Calculated properties

MoP in P3m1, Te substituting for P, 1 out of 18 by MACE-MPA-0 (machine-learned potential) → substitution energy 2.7 eV
WGeSi in I4mm, Nb substituting for W, 1 out of 9 by PET-MAD-S 1.6 (machine-learned potential) → substitution energy -0.9 eV
CuPt-ordered Ga2AsSb in R3m, Ge substituting for As, 1 in 7 by MACE-MPA-0 (machine-learned potential) → substitution energy 0.7 eV
zinc-blende CdS in F-43m, Mg substituting for Cd, 1 in 16 by PET-OMat-S (machine-learned potential) → substitution energy -1.5 eV
Al3GaN4 in Cm, Ge substituting for Ga (site 1 of 2), 1 out of 4 by DFT (r2SCAN) → substitution energy 3.4 eV
As, Te substituting for As in a sheet, under +2% of biaxial strain in its plane, 1 in 32 by MACE-MPA-0 (machine-learned potential) → substitution energy 0.3 eV
B6As in R-3m, Si substituting for As, 1 out of 4 by DFT (PBE) (remark: doubtful: it includes the strain energy of another functional's geometry) → substitution energy 1.5 eV
AlMn2B2 MAB phase, Co substituting for Mn, 1 out of 10 by DFT (PBEsol) → substitution energy 0.5 eV
Hg3CdSe2Te2 in Cmm2, Bi substituting for Te, 1 out of 8 by DFT (PBE) (remark: doubtful) → substitution energy 1.3 eV
SD-Li2PNO2, Sn substituting for P, 1 out of 6 by DFT (PBEsol) → substitution energy 6.4 eV
Al2GaScAs4 in I4/mmm, C substituting for As (next to 2 Al, 2 Ga and 2 Sc), 1 out of 16 by DFT (PBEsol) → substitution energy 1.7 eV
TiIn2MgN4 in P-6m2, Cd substituting for In, 1 out of 8 by DFT-LDA (remark: doubtful: it includes the strain energy of another functional's geometry) → substitution energy 1.4 eV
Pd2Pt3 in C2/m, Ni substituting for Pd, 1 out of 12 by PET-OMat-S (machine-learned potential) → substitution energy 0.0 eV
Si6GeSn5 in P3m1, Ga substituting for Sn (site 5 of 5), 1 out of 15 by DFT (PBE) (remark: doubtful) → substitution energy 0.0 eV
rock salt BaS, Br substituting for S, 1 out of 16 by PET-OMat-S (machine-learned potential) → substitution energy 0.2 eV
GeSi5 in P-3m1, In substituting for Ge, 1 out of 8 by PET-OMat-S (machine-learned potential) → substitution energy 1.3 eV
GaInN2 in Cm, Si substituting for Ga (site 2 of 3), 1 out of 9 by r²SCAN+D3(BJ)-ATM → substitution energy -0.5 eV
TiNb3Mo2C3 in P3m1, V substituting for Ti, 1 in 4 by PET-OMAD-S (machine-learned potential) → substitution energy 0.5 eV
Ni2PtCoFe4 in P4/mmm, Zn substituting for Ni (next to 8 Fe and 4 Pt), 1 out of 8 by SevenNet-0 (machine-learned potential) → substitution energy -0.3 eV
HfSeTe, Bi substituting for Te in a sheet, 1 out of 12 by DFT (PBEsol) (remark: doubtful) → substitution energy 1.6 eV
MoW3S8 in Pmm2, P substituting for S (site 1 of 4), 1 out of 16 by optB88-vdW (remark: doubtful: it includes the strain energy of another functional's geometry) → substitution energy 2.0 eV
ZrGeO4 in P4/nbm, In substituting for Ge, 1 in 4 by DFT-LDA (remark: doubtful: it includes the strain energy of another functional's geometry) → substitution energy 3.0 eV
ZnSiO3 in R32, Cd substituting for Zn, 1 in 8 by DFT (r2SCAN) (remark: doubtful: it includes the strain energy of another functional's geometry) → substitution energy 1.7 eV
Hf4CN3 in Pm-3m, Sn substituting for Hf (next to 6 N), 1 out of 16 by DFT (r2SCAN) (remark: doubtful) → substitution energy 6.8 eV
epsilon-HfH2 in I4/mmm, W substituting for Hf, 1 out of 16 by PET-OMat-S (machine-learned potential) → substitution energy 2.7 eV
GeBi2Sb2Te7 in P3m1, Br substituting for Te (site 5 of 7), 1 in 21 by DFT-LDA (remark: doubtful: it includes the strain energy of another functional's geometry) → substitution energy -0.4 eV
Ga4In2P5As in P1, Sn substituting for In (next to 1 As and 3 P), 1 out of 4 by DFT (PBE) (remark: doubtful: it includes the strain energy of another functional's geometry) → substitution energy 0.9 eV
TiZr2HfO8 in Pm, Cu substituting for Ti, 1 out of 4 by DFT (r2SCAN) (remark: doubtful: it includes the strain energy of another functional's geometry) → substitution energy 9.8 eV
rock-salt SnTe in Fm-3m, Cu substituting for Sn, 1 in 16 by MACE-MPA-0 (machine-learned potential) → substitution energy 0.7 eV
PtGe2 in Pnnm, Bi substituting for Ge, 1 out of 16 by LAK (remark: doubtful: it includes the strain energy of another functional's geometry) → substitution energy 0.4 eV
tetragonal LiBO2, Co substituting for B, 1 out of 8 by DFT (PBEsol) → substitution energy 5.8 eV
cubic SrF2 in Fm-3m, Ag substituting for Sr, 1 out of 8 by DFT (r2SCAN) → substitution energy 9.4 eV